Calculated properties

NaAg2YCl6 in R3, rhombohedral by r2SCAN+rVV10 -> electrons per atom (filled shells, Ag 4d) 9.9, band centre from the valence band top (filled shells, Ag 4d) -1.70 eV, electrons per atom (filled shells, Y 4d) 1.6, electrons per atom (filled shells, Cl 3p) 5.6, band centre from the valence band top (filled shells, Cl 3p) -2.79 eV